DFT results

SmNiGe (space group P4/nmm) by DFT (r2SCAN) → ρ<sub>calc</sub> 8.11 g cm⁻³, E<sub>compound</sub> − E<sub>competing</sub> phases 26 meV per atom, electronic density of states at the Fermi level N(E<sub>F</sub>) 0.91 per eV per atom
10^19.5 cm⁻³ Nb-doped MoTe<sub>2</sub> from growth at 650 °C and anion share 0.3 by HSE06 defect energies in mass action → log10 p (cm^-3) 18.93, chemical-potential supersaturation -0.545 eV
10^18.35 cm⁻³ Ta-doped WS<sub>2</sub> from growth at 700 °C and anion share 0.1 by VASP (PBEsol) (remark: in holes, at the solubility limit) → common logarithm of the doping limit per cubic centimetre 20.75
LiBaIr (space group P4/nmm), (001) surface plane by r²SCAN+rVV10 → ionization potential (IP) 2.31 eV
10^17.2 cm⁻³ Na-doped SnO from growth at 450 °C and anion share 1 by VASP (PBEsol with hybrid band edges) → log10 p (cm^-3) 17.19, chemical-potential supersaturation -0.204 eV
ZrFe<sub>2</sub>Ge<sub>2</sub> (space group I4/mmm) by DFT (r2SCAN) → V/N 15.4 Å³ per atom
Cu<sub>2</sub>TiSn (space group P6<sub>3</sub>/mmc) by DFT (r2SCAN) → calculated band gap E<sub>g</sub> 0.00 eV
ZrRh2Te (space group P4/nmm), (001) surface by PET-MAD, on a structure that it relaxed and DFT didn't → ΔE<sub>ads</sub> of O* (MLFF energy, MLFF-optimised geometry) 0.38 eV, ΔE<sub>ads</sub> of OH (ML potential for both geometry optimisation and energy) 0.70 eV, oxygen adsorption energy minus OH adsorption energy, relaxed and evaluated with a machine-learning interatomic potential -0.32 eV
CsBa<sub>4</sub>Au<sub>5</sub> (space group Cmcm) by DFT (PBE) → ρ<sub>calc</sub> 7.70 g cm⁻³, E<sub>compound</sub> − E<sub>competing</sub> phases 16 meV per atom, atomisation energy per atom 3.01 eV/atom, electronic density of states at the Fermi level N(E<sub>F</sub>) 0.62 per eV per atom
GaTi2VO8 (space group Cmcm) by r²SCAN+rVV10 → magnetic moment 0.00 μ_B/atom
LaRuSi (space group P4/nmm), (001) surface by r²SCAN+rVV10 → vacuum work function 2.48 eV
AcBeSi (space group I41md) by DFT (r2SCAN) → ρ<sub>calc</sub> 6.51 g cm⁻³, E<sub>compound</sub> − E<sub>competing</sub> phases 64 meV per atom, atomisation energy per atom 4.44 eV/atom, electronic density of states at the Fermi level N(E<sub>F</sub>) 0.40 per eV per atom
LaPdCu4 (space group Cmmm) by DFT (r2SCAN) → ρ<sub>calc</sub> 8.68 g cm⁻³, E<sub>compound</sub> − E<sub>competing</sub> phases -12 meV per atom, atomisation energy per atom 4.25 eV/atom, electronic density of states at the Fermi level N(E<sub>F</sub>) 0.48 per eV per atom
fourfold-coordinated F next to Ti in Y<sub>2</sub>O<sub>3</sub> at Δμ(O) = −2 eV by VASP (PBEsol, Makov-Payne) → trap depth E<sub>t</sub> for the first electron 1.04 eV, relaxation energy of the first added electron 1.08 eV, binding energy -0.0591 eV
P-Cu<sub>2</sub>WS<sub>4</sub>, (001) surface plane by HSE06, with the vacuum from r²SCAN+rVV10 → HSE06 ionization potential of the most stable surface 6.31 eV, HSE06 electron affinity 4.14 eV
macedonite (PbTiO<sub>3</sub>) by hybrid DFT (HSE06) → calculated min. direct gap 3.61 eV
⅔ H + ⅓ SH on Si(111) at −1.9% strain by VASP (PBE) → grafting energy E<sub>graft</sub> -0.125 eV per site, IE 4.67 eV, electron affinity χ 4.30 eV
U2W3Si4 (space group P21/c), (100) surface by DFT (r2SCAN) → surface energy σ 1.61 J m-2
Rh2HfSn (space group I4/mmm) by DFT (r2SCAN) → V/N 16.7 Å³ per atom
ZrCu<sub>2</sub>P<sub>2</sub> (space group P-3m1), (0001) surface plane by RPBE → ΔE_H (RPBE) 0.68 eV
gallium-doped germanium with a dopant concentration of 10^20.45 cm⁻³, grown at 600 °C under a hydrogen partial pressure of 10^−4 bar and subsequently annealed at 600 °C by our DFT code (r²SCAN) → log10 p (cm^-3) 20.45, acceptor transition level relative to the VBM 0.00847 eV
Si: the Si(001) surface with 2 Sn and 1 H added, structure b57126 by our DFT code (PBEsol) → energy change from the start -0.67 eV
inverse perovskite LiBaF<sub>3</sub> by r²SCAN+U ΔSCF, scaled to measurement → lowest Eu²⁺ 4f–5d absorption energy 3.54 eV, Eu²⁺ 5d–4f emission energy 3.36 eV
CaNiSi (space group Pnma) by DFT (r2SCAN) → ρ<sub>calc</sub> 3.68 g cm⁻³, atomisation energy per atom 4.32 eV/atom, electronic density of states at the Fermi level N(E<sub>F</sub>) 0.492 per eV per atom
KCoO<sub>2</sub> (space group I-42d), transition: Néel by r²SCAN+U fit to orders → Néel temperature in the mean-field approximation from a fit to the energies of magnetic configurations 1131 K, Curie–Weiss temperature Θ<sub>CW</sub> from exchange parameters fitted to magnetic orderings -1366 K, magnon bandwidth from energy mapping 146 meV, magnon speed from a fit to the energies of magnetic configurations 47.5 km/s
HfV<sub>2</sub> (space group I4<sub>1</sub>/amd) by DFT (r2SCAN) → maximum atomic magnetic moment μ<sub>max</sub> 1.08 Bohr magnetons, magnetic polarization J 0.00 T, magnitude of the spin polarisation P at the Fermi energy 0.0 %, energy of the lowest non-ferromagnetic order relative to the ferromagnetic state -21 meV per magnetic atom
Si with 4×10¹⁴ cm⁻³ Ga at +0.32% strain by VASP (r²SCAN) (remark: the next with an even envelope) → next-level splitting 23.6 meV
CaCeBi<sub>2</sub>O<sub>6</sub> (space group P-1) by DFT (r2SCAN) → V/N 15.1 Å³ per atom
Ir<sub>2</sub>BeSi (space group Fm-3m) by DFT (PBE) → formation energy from the elements -0.64 eV/atom
AcPdAs (space group P6<sub>3</sub>/mmc) by DFT (r2SCAN) → ρ<sub>calc</sub> 9.34 g cm⁻³, atomisation energy per atom 4.86 eV/atom, electronic density of states at the Fermi level N(E<sub>F</sub>) 0.081 per eV per atom
Y<sub>3</sub>ThN<sub>4</sub> (space group R-3m) by DFT (PBE) → V/N 15.5 Å³ per atom
TiN/HfO<sub>2</sub> (1.8 nm)/SiO<sub>2</sub> (0.74 nm) with 1 N in the oxygen plane by drift-diffusion with the PBEsol barrier (HSE06 oxide band edges) → V<sub>GS</sub>(th) -0.272 V, sheet carrier concentration in the channel 15.3 10¹²/cm²